First-principles data

crystal  case  method  remark  result
O-site vacancy in an amorphous InGaZnO₄ model cooled at 270 K/ps  S6 (168-atom structural model)  r2SCAN  a learned potential made the glass; not checked against measurements; the RPA puts such levels lower in energy  depth of the thermodynamic transition level ε(+2/0) below the CBM, using the most stable site for each charge -0.34 eV
interstitial O in amorphous In-Zn-O with an In/Zn atomic ratio of 1/3  at a site where it rests at charge 0 as a peroxide ion, with O bonded to Zn at 1.94 Å, In at 2.17 Å, and O bonded to Zn at 1.98 Å, In at 2.24 Å, In at 2.63 Å  HSE06  a learned potential made the glass; not checked against measurements, and a related check on crystals missed; the RPA puts such levels lower in energy; one site in one model; includes a lasting rearrangement of the glass  charge-state transition level (0/2-) under the CBM 0.62 eV